Computed values

When Zn3RuOs2F18 (P3) is calculated with LDA, the net magnetic moment is 0.25 μB per atom. We ran PBEsol on the (112̄0) surface plane of PdNi₃ (R3̄m) (film thickness 5.1 Å) and found that its net magnetic moment is 0.63 μB per atom. We ran PBEsol on the (110) surface plane of RbUAuSe₃ (Cmcm) (film thickness 4.0 Å) and found that its net magnetic moment is 0.33 μB per atom. When a (110)-oriented film of MnFe₂Ge (≈8 Å thick, Fe → Ru substitution at the outermost Fe sites) is calculated with HSE06 (remark: doubtful), the net magnetic moment is 1.84 μB per atom. When BaGd₂PdO₅ (P4/mbm) is calculated with PBEsol, the net magnetic moment is 1.56 μB per atom. When RhCoNiAl₃ (P4mm) is calculated with PBEsol, the net magnetic moment is 0.07 μB per atom. We ran PBEsol on the (110) surface of TaVRuAl (F-43m) (4.4 Å film) and found that its net magnetic moment is 0.52 μB per atom. We ran r2SCAN on the (010) surface plane of BaSrCrO₄ (P2₁/m) (film thickness 14.4 Å) and found that its net magnetic moment is 0.29 μB per atom. We ran r2SCAN on CoPt2Pd (R-3m) and found that its net magnetic moment is 0.78 μB per atom. We ran WC on CuTa2O6 (P-1) and found that its net magnetic moment is 0.00 μB per atom. When Ta₂VO₆ (C2/m) is calculated with TM, the net magnetic moment is 0.33 μB per atom. We ran r2SCAN on a (11-20) film of VTlF2 (about 10 Å thick (on the ordered crystal's own axes), with Ga for the outermost Tl) and found that its net magnetic moment is 0.75 μB per atom. When the (100) surface plane of VSiSb (P4/nmm) (film thickness 5.3 Å) is calculated with MVS, the net magnetic moment is 0.44 μB per atom. When the (100) surface of UMn4P2 (P42/mnm) (3.5 Å film) is calculated with PBEsol+SOC (remark: doubtful), the net magnetic moment is 0.74 μB per atom. We ran PBEsol+U on the (100) surface plane of plutonium oxybromide (P4/nmm) (film thickness 10.1 Å) and found that its net magnetic moment is 1.67 μB per atom. We ran PBEsol on the (110) surface plane of TaMn₄Al₃ (P4/mmm) (film thickness 8.5 Å) and found that its net magnetic moment is 0.93 μB per atom.